At the DFT (PBEsol) level, intermetallic LaCdGa (P6_3mc) shows a magnetic moment of 0.00 μB/atom.
At the r2SCAN meta-GGA level, intermetallic LiMgPt3Zn (P3m1) shows a magnetic moment of 0.00 μB/atom.